At the HSE06 on r2SCAN geometries level, a Ga atom (neighbours O at 1.81, 1.82, 1.89 and 2.05 Å; nearest metal Zn at 2.81 Å; 2.94 Å from the defect) at an O vacancy (charge +2; the missing O was bonded to 2 Ga and 1 Zn; nearest metals Zn at 2.4 Å, Ga at 2.5 Å, Ga at 2.8 Å, Ga at 2.9 Å and Zn at 3.3 Å) in non-crystalline Ga-Zn oxide of metal composition Ga:Zn = 2:1 (remark: such values missed their lab check; a learned potential made the glass) shows a quadrupole interaction constant C_Q of the ⁷¹Ga nucleus of 35.3 MHz and a quadrupole asymmetry parameter η of 0.65.
At the HSE06 on r2SCAN geometries level, a Ga atom (bonded to 5 O; to 6 O without the defect; 3.68 Å from the defect) at an O vacancy (charge 0; the missing O was bonded to 3 Ga; nearest metals Ga at 1.5 Å, Ga at 1.5 Å, Ga at 2.4 Å, Ga at 2.9 Å and Ga at 3.3 Å) in non-crystalline Ga-Zn oxide of metal composition Ga:Zn = 5:1 (remark: such values missed their lab check; a learned potential made the glass) shows a quadrupole interaction constant C_Q of the ⁷¹Ga nucleus of -20.8 MHz.
At the r2SCAN level, a Ga atom (bonded to 5 O at 1.87 to 1.99 Å) in amorphous In-Ga oxide (In:Ga = 1:5) (defect-free, quenched sample 6) (remark: such values missed their lab check; a learned potential made the glass) shows a quadrupole interaction constant C_Q of the ⁷¹Ga nucleus of -11.4 MHz and a quadrupole asymmetry parameter η of 0.25.